Calculated properties

Task: estimate the DFT (r2SCAN) result for FeAl (iron monoaluminide) (#221) (sheared along [1̄1̄1] on (112), cell otherwise free to relax) (remark: a lower, probably false magnetic state was set aside; run without spin, though a magnetic state lies lower at the highest stress).
Answer: interatomic distance of the Fe-Fe neighbours stretched most by the load at 0% strain in shear 2.840 Å, interatomic distance of the Fe-Fe neighbours stretched most by the load at 1.4% strain in shear 2.863 Å, interatomic distance of the Fe-Fe neighbours stretched most by the load at 3.5% strain in shear 2.898 Å and interatomic distance of the Fe-Fe neighbours stretched most by the load at 7% strain in shear 2.959 Å